First-principles data

* orthorhombic LaNdIn₂O₂ [Imma]: DFT (PBEsol) mean density of states in a window of roughly ±0.4 eV centred on E_F 1.298 states/eV per atom, spin polarization near the Fermi level 68.45 %, highest spin moment of any atom 2.959 Bohr magnetons, enthalpy of mixing ΔH_mix from the P4/nmm end members LaInO and NdInO 6.165 meV per atom
* Ba2HfTiRh2P4 [C222]: PET-OMAD-S (machine-learned potential) heat of formation -1.10 eV/atom
* TiTe [I41md]: DFT (PBEsol) (remark: without LO-TO splitting) highest Γ-point phonon frequency 261 1/cm
* hexagonal BaLaCu₄ [P6/mmm], at the lattice parameters of BaLaZn₄: HSE12s calculated band gap 0.00 eV
* hexagonal YZrCu₂Ga₂ [P6̄m2]: r2SCAN-L mean density of states in a window of roughly ±0.2 eV centred on E_F 0.787 states/eV per atom
* gamma-tellurium dioxide [P2₁2₁2₁], -1.2% [100] uniaxial strain: HSE06+BSE refractive index at 589 nm including excitonic effects 2.417; vs measured: unstrained TeO2 (paratellurite, P41212): refractive index 2.41 (single crystal)
* triclinic ordered Zn₁.₅Hg₀.₅WO₄ [P1], +2.4% [001] uniaxial strain: DFT (PBEsol) lowest Γ-point phonon frequency excluding acoustic modes (imaginary reported as negative) 30.95 1/cm, mean high-frequency relative permittivity 6.984, direction-averaged n(0) 2.643
* ZrTiGe2O8 [Immm]: WC (remark: doubtful: it includes the strain energy of another functional's geometry) heat of formation -2.45 eV/atom
* triclinic Nd₂W₂O₉ [P1̄]: r2SCANh magnetic moment 0.46 μ_B/atom
* orthorhombic ordered Ta₀.₅Nb₀.₅As₀.₅P₀.₅ [Pmm2]: HSE06 hybrid DFT bulk modulus B_0 202 GPa
* rhombohedral Nb₂GaP [R3̄m]: HSE06 hybrid DFT lowest Γ-point phonon frequency excluding acoustic modes (imaginary reported as negative) 165.2 1/cm
* tetragonal Pt₅Au [P4/mmm], under 10 GPa: TM mean density of states in a window of roughly ±0.2 eV centred on E_F 1.400 states/eV per atom
* Y2In2S [R-3m]: PET-MAD-S 1.6 (machine-learned potential) V/N 26.3 Å^3/atom
* cubic HfRuCoSi [F4̄3m]: PBEsol+DMFT largest long-lived d-shell local moment in the paramagnetic state 0.562 Bohr magnetons, largest instantaneous d-electron local moment 1.456 Bohr magnetons, mass enhancement m*/m 1.804
* orthorhombic cadmium orthostannate (Cd₂SnO₄) [Pbam], +2.25% [001] uniaxial strain: HSE06 hybrid DFT calculated minimum direct band gap 2.094 eV
* Ca3Sb2S4Te2 [R-3m]: r2SCAN+D3(BJ) heat of formation -1.47 eV/atom
* alpha-tin(II) sulfide [Pnma], under uniaxial strain of -2.25% in the [010] direction, other dimensions fixed: HSE06 hybrid DFT lowest Γ-point phonon frequency excluding acoustic modes (imaginary reported as negative) 38.29 1/cm
* monoclinic CdSnSiO₅ [C2/c], under uniaxial strain of -2.4% in the [001] direction, other dimensions fixed: HSEsol calculated band gap 4.21 eV
* monoclinic RhAlCl₆ [C2]: DFT-LDA V/N 20.5 Å^3/atom
* Ti2Ta [Cmcm]: DFT (PBEsol) V/N 17.1 Å^3/atom
* InB3P2Sb2 [Cmm2]: DFT (PBEsol) mean density of states in a window of roughly ±0.2 eV centred on E_F 0.417 states/eV per atom
* Au2Ag3In [P-6m2]: SevenNet-l3i5 (machine-learned potential) bulk modulus B_0 98 GPa
* TaIr2Ga [P4/mmm]: r2SCAN meta-GGA mean density of states in a window of roughly ±0.2 eV centred on E_F 0.371 states/eV per atom, average Fermi velocity 7.828 10⁵ m/s, isotropically averaged Drude plasma energy 6.737 eV, bare in-plane plasma frequency ω_p,ab 6.802 eV, c-axis Drude plasma frequency 6.605 eV, direction-averaged ρλ 9.512 10⁻¹⁶ Ω m²
* monoclinic ordered Cd₀.₅Hg₀.₅Se₀.₂₅S₀.₇₅ [C2]: DFT-LDA lowest Γ-point phonon frequency excluding acoustic modes (imaginary reported as negative) 29.67 1/cm